First-principles data

a Si dangling bond (backed by two Si and one O) with As in place of the Si near the interface of HfO2/SiO2 on Si(001), 0.6 Å into the Si from interface 1, the upper (001) face of Si against SiO2 by hybrid DFT (HSE06) (remark: one site in one model; this method missed its lab check) → isotropic part of the 75As hyperfine tensor at the atom with the largest spin, charge state -1 27.6 MHz